Simulation summary

Crystal & Symmetry & System & Theory & Remark & Result \\
\hline
titanium niobium germanide (Ti$_{2}$NbGe$_{6}$) & C222, No. 21 & - & DFT (PBEsol) & - & compression modulus 139 GPa \\
ZnGa2Te2Se2 & C2 & - & rSCAN & - & direction-averaged hole mass m$_{h}$ (harmonic mean) 0.269 m0 \\
scandium tin carbide (Sc$_{6}$Sn$_{2}$C) & P$\bar{3}$m1, No. 164 & - & MACE-MPA-0 (machine-learned potential) & - & E$_{form}$ -0.6 eV/atom \\
magnesium thallium bismuth chloride (MgTlBiCl$_{6}$) & P312, No. 149 & +2.4% isotropic strain within the (11$\bar{2}$0) plane & r2SCAN meta-GGA & - & static relative permittivity 11 \\
SmRh3C & Pm-3m & - & DFT (PBEsol) & - & density of states N(E) averaged over approximately E$_{F}$ ± 0.4 eV 1.778 states/eV per atom; spin polarisation near the Fermi level 79.89 %; max. atomic spin moment m$_{s}$ 5.204 μB \\
VNb & Fd-3m & on the lattice of TaNb & HSE06 hybrid DFT & doubtful & magnetization M 0.9 μB per atom \\
Rh3Sn & Pm-3m & on the lattice of Ni3Sn & LDA (VWN) & - & density of states N(E) averaged over approximately E$_{F}$ ± 0.2 eV 0.812 states/eV per atom; Fermi velocity averaged over the Fermi surface 3.972 10⁵ m/s \\
iridium telluride (Ir$_{3}$Te$_{8}$) & R$\bar{3}$, No. 148 & - & PET-OMAD-S (machine-learned potential) & - & compression modulus 80 GPa \\